Computed values

cubic perovskite YAlO3 [Pm-3m] / r2SCAN meta-GGA / E_f -3.53 eV/atom [measured: YAlO3 (perovskite, Pnma): formation enthalpy -1813.4 kJ/mol (298 K)]
L10 MnGa / r²SCAN+rVV10 (remark: not the ground state; doubtful: it relaxed to a cell whose proportions differ from the given one's by over 8%) / E_f -0.13 eV/atom
CoRu3 [R-3m] / DFT (PBE) (remark: doubtful) / E_f 0.19 eV/atom
Au7NiCa6 [R-3] / DFT (PBE) / E_f -0.70 eV/atom
MgZrH6 [R-3m] / BLYP (remark: doubtful: it includes the strain energy of another functional's geometry) / E_f -0.09 eV/atom
IrPd2PtSi4 [Pm] / DFT-LDA (remark: doubtful: it includes the strain energy of another functional's geometry) / E_f -0.71 eV/atom
Sn4Ni3Au [P2/m] / LAK (remark: doubtful: it includes the strain energy of another functional's geometry) / E_f 0.00 eV/atom
SnSi7C8 [P3m1] / DFT (PBEsol) / E_f -0.07 eV/atom